DFT results

* Zn2LaGeC (#63), +0.8% biaxial strain in the (001) plane: DFT-PBEsol volume 17.2 Å³/atom